The reaction Br(g) → Br(surface) on initially unpassivated aluminum (111) surface with bromine adsorbed to an areal density of 10.9 atoms/nm² (0.83 nm² surface cell) was studied in rev-vdW-DF2//r2SCAN+rVV10 (remark: r2SCAN+rVV10 missed its lab check; a rebuilt layer, which a real surface needn't reach), where its mean ΔE_rxn from zero up to this coverage equals -3.03 eV.
The reaction O(g) → O(surface) on initially bare Cu(110), after adsorbing 5.6 O per nm² (0.72 nm² cell) was studied in RPBE//r2SCAN+rVV10 (remark: r2SCAN+rVV10 missed its lab check; a rebuilt layer, which a real surface needn't reach), where its mean ΔE_rxn from zero up to this coverage equals -4.40 eV.
The reaction N(g) → N(surface) on initially unpassivated nickel (100) surface with nitrogen adsorbed to an areal density of 1.0 atoms/nm² (0.96 nm² surface cell) was studied in r2SCAN+rVV10 (remark: this method missed its lab check; its electronic state is in doubt), where its mean ΔE_rxn from zero up to this coverage equals -5.98 eV.
The reaction HF(g) → HF(surface, split or whole) on α-cristobalite SiO2(101) with 4.9 single silanols per nm², after adsorbing 4.9 HF per nm² (1.63 nm² cell) was studied in r2SCAN+rVV10 (remark: not checked against measurements), where its mean ΔE_rxn from zero up to this coverage equals -0.88 eV and its mean energy of reaction for raising the coverage from 3.7 per nm² to this value equals -0.70 eV.
Within r2SCAN+rVV10, the reaction 1/2 H2(g) → H(surface) on initially unpassivated tungsten (110) surface with hydrogen adsorbed to an areal density of 28.3 atoms/nm² (0.85 nm² surface cell) (remark: this method missed its lab check) is found to have a mean ΔE_rxn from zero up to this coverage of -0.42 eV and a mean energy of reaction for raising the coverage from 21.2 per nm² to this value of 0.16 eV.
Within rev-vdW-DF2//r2SCAN+rVV10, the reaction H(surface) + 1/2 I2(g) → I(surface) + 1/2 H2(g) on silicon (111), monolayer hydrogen-terminated (one H per top Si atom), after 0.9 H per nm² are replaced by iodine (1.15 nm² surface cell) (remark: r2SCAN+rVV10 missed its lab check on metals) is found to have a mean ΔE_rxn from zero up to this coverage of -1.01 eV.
Within RPA@PBEsol//r2SCAN+rVV10, the reaction 1/2 H2(g) → H(surface) on initially bare InP(110), after adsorbing 4.1 H per nm² (1.47 nm² cell) (remark: r2SCAN+rVV10 missed its lab check on metals) is found to have a mean ΔE_rxn from zero up to this coverage of -0.12 eV.
Within rev-vdW-DF2//r2SCAN+rVV10, the reaction HF(g) → HF(surface, split or whole) on structurally rearranged NH2- and NH-functionalized amorphous Si3N4 that has adsorbed 5.2 HF molecules per square nanometer (1.16 nm² surface cell) (remark: not checked against measurements; a rebuilt layer, which a real surface needn't reach; its edge-sharing tetrahedra may be unusually reactive; one patch of a glass that a learned potential made) is found to have a mean ΔE_rxn from zero up to this coverage of -1.85 eV and a mean energy of reaction for raising the coverage from 3.4 per nm² to this value of -1.55 eV.
The reaction S(g) → S(surface) on initially bare Mo(110), after adsorbing 3.6 S per nm² (0.84 nm² cell) was studied in r2SCAN+rVV10 (remark: this method missed its lab check), where its mean ΔE_rxn from zero up to this coverage equals -6.55 eV.
The reaction OH(surface) + HCl(g) → Cl(surface) + H2O(g) on Si0.5Ge0.5(100), with OH on each dimer's Si and H on its Ge, on alternate sides of the row, after replacing 0.8 OH per nm² by Cl (1.23 nm² cell) was studied in r2SCAN+rVV10 (remark: this method missed its lab check on metals; one random arrangement of the alloy), where its mean ΔE_rxn from zero up to this coverage equals -0.24 eV.
The reaction HF(g) → HF(surface, split or whole) on initially clean α-MoO3(010) surface after adsorption of 0.8 HF molecules per nm² (1.29 nm² surface cell) was studied in HSE06//r2SCAN+rVV10 (remark: not checked against measurements; the slab may be too thin), where its mean ΔE_rxn from zero up to this coverage equals -0.06 eV.
The reaction OH(surface) + 1/2 F2(g) → F(surface) + 1/2 O2(g) + 1/2 H2(g) on hydroxylated wurtzite ZnO(0001), with 5.6 bridging OH per nm², after replacing 3.7 OH per nm² by F (1.08 nm² cell) was studied in r2SCAN+rVV10 (remark: not checked against measurements; the polar slab has an unscreened field), where its mean ΔE_rxn from zero up to this coverage equals -0.76 eV.
The reaction Br(g) → Br(surface) on initially bare Ge(100), with buckled dimers (p(2×2)), after adsorbing 6.3 Br per nm² (1.28 nm² cell) was studied in HSE06//r2SCAN+rVV10 (remark: r2SCAN+rVV10 missed its lab check on metals), where its mean ΔE_rxn from zero up to this coverage equals -2.91 eV.
The reaction OH(surface) + 1/2 Br2(g) → Br(surface) + 1/2 O2(g) + 1/2 H2(g) on hydroxylated β-Ga2O3(010), with 5.8 terminal OH and 5.8 bridging OH per nm², after replacing 5.8 OH per nm² by Br (1.37 nm² cell) was studied in r2SCAN+rVV10 (remark: not checked against measurements), where its mean ΔE_rxn from zero up to this coverage equals 1.49 eV.
Within rev-vdW-DF2//r2SCAN+rVV10, the reaction S(surface) + 2 H2O(g) → 2 O(surface) + H2S(g) + H2(g) on one-layer-thick MoS2 with 0.7 × 10¹⁴ S atoms/cm² each replaced by 2 O (1.40 nm² surface cell) (remark: not checked against measurements) is found to have a mean ΔE_rxn from zero up to this coverage of 2.98 eV.
Within RPBE//r2SCAN+rVV10, the reaction 1/2 Cl2(g) → Cl(surface) on initially unpassivated platinum (110) surface with chlorine adsorbed to an areal density of 18.4 atoms/nm² (0.87 nm² surface cell) (remark: r2SCAN+rVV10 missed its lab check; a rebuilt layer, which a real surface needn't reach; its electronic state is in doubt; r2SCAN+rVV10's magnetism here may be an artefact) is found to have a mean ΔE_rxn from zero up to this coverage of -0.75 eV and a mean energy of reaction for raising the coverage from 13.8 per nm² to this value of -0.55 eV.